Computed values

Compound & Space group & System & Method & Remark & Principal ¹¹B hyperfine value (smallest in size) [MHz] & Principal ¹¹B hyperfine value (middle in size) [MHz] & Principal ¹¹B hyperfine value (largest in size) [MHz] & Core-polarization part of the isotropic ¹¹B hyperfine coupling [MHz] \\
\hline
BN (boron nitride) & F$\bar{4}$3m, No. 216 & antisite N on the B sublattice, charge +1, spin 1/2, about C3v symmetry, nucleus: B with 4 N at 1.54 to 1.57 Å, 4.22 Å from the atom with the most spin, mean of 3 alike & hybrid DFT (HSE06) & in a test radical the isotropic part was over 25% off the all-electron value & 4.44 & 4.86 & 7.36 & -0.36 \\